compound & symmetry & case & functional & remark & result \\
\hline
tetragonal lanthanum disilicide & I4$_{1}$/amd & interstitial Si, in an interstitial hole (non-split), lowest formation energy among the sites found & RPBE + dilute-defect thermodynamics & not checked against measurements & E$_{f}$^eff (300 °C, stoichiometric) 2.28 eV; apparent defect formation energy at 300 °C, 0.2 at.% excess La 3.00 eV; apparent defect formation energy at 300 °C, 0.2 at.% excess Si 1.89 eV \\
cubic trimolybdenum silicide & Pm$\bar{3}$n & Si monovacancy & PBEsol + dilute-defect thermodynamics & the same calculation in r2SCAN missed its lab check on diffusion in compounds & E$_{f}$^eff (300 °C, stoichiometric) 3.02 eV; apparent defect formation energy at 300 °C, 0.2 at.% excess Mo 1.65 eV; apparent defect formation energy at 300 °C, 0.2 at.% excess Si 4.38 eV \\
cubic nickel disilicide & Fm$\bar{3}$m & Si on the Ni site & r2SCAN + dilute-defect thermodynamics & not checked against measurements; which defect holds an off-stoichiometry is unsure & E$_{f}$^eff (300 °C, stoichiometric) 0.74 eV; apparent defect formation energy at 300 °C, 0.2 at.% excess Ni 2.09 eV; apparent defect formation energy at 300 °C, 0.2 at.% excess Si -0.13 eV \\
CoSi2 & Fm-3m & Co on Si's site & RPBE + dilute-defect thermodynamics & not checked against measurements & E$_{f}$^eff (300 °C, stoichiometric) 2.23 eV; apparent defect formation energy at 300 °C, 0.2 at.% excess Co 1.31 eV; apparent defect formation energy at 300 °C, 0.2 at.% excess Si 2.78 eV \\
orthorhombic dinickel silicide & Pnma & interstitial Ni, two Ni atoms sharing one Ni site, pair axis roughly ∥ ⟨001⟩ & PBEsol + dilute-defect thermodynamics & not checked against measurements & E$_{f}$^eff (300 °C, stoichiometric) 3.32 eV; apparent defect formation energy at 300 °C, 0.2 at.% excess Ni 3.01 eV; apparent defect formation energy at 300 °C, 0.2 at.% excess Si 4.11 eV \\
Al3Lu & Pm-3m & interstitial Lu, in an open site, not as a dumbbell, lowest such form found & r2SCAN + dilute-defect thermodynamics & not checked against measurements & E$_{f}$^eff (300 °C, stoichiometric) 3.81 eV; apparent defect formation energy at 300 °C, 0.2 at.% excess Al 5.12 eV; apparent defect formation energy at 300 °C, 0.2 at.% excess Lu 2.13 eV \\
orthorhombic Al3 Ni5 & Cmmm & antisite–interstitial pair (Al_Ni + Ni_i), lowest-energy configuration of this type found, a < b & RPBE + dilute-defect thermodynamics & not checked against measurements & E$_{f}$^eff (300 °C, stoichiometric) 3.60 eV; apparent defect formation energy at 300 °C, 0.2 at.% excess Al 3.34 eV; apparent defect formation energy at 300 °C, 0.2 at.% excess Ni 3.86 eV \\
tetragonal pentatungsten trisilicide & I4/mcm & interstitial Si, two Si atoms sharing one Si site, pair axis roughly ∥ ⟨001⟩ & r2SCAN + dilute-defect thermodynamics & not checked against measurements & E$_{f}$^eff (300 °C, stoichiometric) 5.54 eV; apparent defect formation energy at 300 °C, 0.2 at.% excess Si 4.71 eV; apparent defect formation energy at 300 °C, 0.2 at.% excess W 5.85 eV \\
tetragonal pentamolybdenum trisilicide & I4/mcm & antisite–interstitial pair (Mo_Si + Si_i), lowest-energy configuration found & r2SCAN + dilute-defect thermodynamics & not checked against measurements & E$_{f}$^eff (300 °C, stoichiometric) 5.60 eV; apparent defect formation energy at 300 °C, 0.2 at.% excess Mo 5.17 eV; apparent defect formation energy at 300 °C, 0.2 at.% excess Si 6.24 eV \\
tetragonal Al4 Ca1 & I4/mmm & Al on the Ca site & RPBE + dilute-defect thermodynamics & not checked against measurements & E$_{f}$^eff (300 °C, stoichiometric) 0.64 eV; apparent defect formation energy at 300 °C, 0.2 at.% excess Al 0.00 eV; apparent defect formation energy at 300 °C, 0.2 at.% excess Ca 3.36 eV \\
Ti5Si3 & P63/mcm & Ti vacancy, site of multiplicity 6 and symmetry m2m & PBEsol + dilute-defect thermodynamics & the same calculation in r2SCAN missed its lab check on diffusion in compounds & E$_{f}$^eff (300 °C, stoichiometric) 3.60 eV; apparent defect formation energy at 300 °C, 0.2 at.% excess Si 2.73 eV; apparent defect formation energy at 300 °C, 0.2 at.% excess Ti 4.14 eV \\
cubic purple gold & Fm$\bar{3}$m & Au on the Al site & PBEsol + dilute-defect thermodynamics & not checked against measurements & E$_{f}$^eff (300 °C, stoichiometric) 1.35 eV; apparent defect formation energy at 300 °C, 0.2 at.% excess Al 2.67 eV; apparent defect formation energy at 300 °C, 0.2 at.% excess Au 0.00 eV \\